First-principles data

According to r2SCAN, indium gallium chromium sulfide (InGa2CrS6) [C2/c, #15] has a volume per atom of 20.3 Å3/atom.